Calculated properties

| formula | symmetry | case | method | result |
|---|---|---|---|---|
| BeZnSe2 | Pna21 | at 6 GPa | r²SCAN | distance from beryllium to the furthest atom in its first coordination sphere 2.195 Å; volume strain εV -6.958 % |
| orthorhombic beryllium silicon nitride | - | at p = 10 GPa | r²SCAN | distance from beryllium to the furthest atom in its first coordination sphere 1.751 Å; volume strain εV -3.858 % |
| Be4Si3CN8 | C2 | -3.6% uniaxial deformation along [001] | r²SCAN | distance from beryllium to the furthest atom in its first coordination sphere 1.895 Å; mean transverse normal strain 0.734 % |
| Zn3BeS2Se2 | Cmm2 | biaxially strained by +1% in the (001) plane | r²SCAN | distance from beryllium to the furthest atom in its first coordination sphere 2.268 Å; out-of-plane strain normal to (001) -1.098 % |
| Be2RbF5 | C2 | - | r²SCAN | distance from beryllium to the furthest atom in its first coordination sphere 1.577 Å |
| Be4Te3Se | Amm2 | +2% biaxial strain in the (010) plane | HSE | distance from beryllium to the furthest atom in its first coordination sphere 2.518 Å; out-of-plane strain normal to (010) -1.680 % |
| Sn2Be2PAs3 | C2 | biaxially strained by -1.5% in the (001) plane | HSE | distance from beryllium to the furthest atom in its first coordination sphere 2.270 Å; out-of-plane strain normal to (001) 0.973 % |
| CdBeGeS3O | P1 | biaxially strained by +2% in the (010) plane | r²SCAN | distance from beryllium to the furthest atom in its first coordination sphere 1.581 Å; out-of-plane strain normal to (010) -1.557 % |